DFT results

Task: estimate the PBEsol on r2SCAN geometries result for a neutral Nb vacancy in Nb4N3 (space group I4/mmm) (remark: not checked against measurements).
Answer: formation energy with μ_Nb = E_bulk(Nb) 2.21 eV

Task: estimate the RPBE on rescaled r2SCAN geometries result for I trapped at a vacancy of Cu in tetragonal CuAl2 (space group I4/mcm) (I coordinated by 3 Cu and 10 Al, one Al displaced from its site onto the Cu sublattice, vacancy formation energy included, I from HI with H2 as by-product, removed Cu referenced to elemental Cu) (remark: not checked against measurements).
Answer: dissolution energy neglecting zero-point vibrations 3.19 eV and solution energy E_sol with r²SCAN ZPE 3.20 eV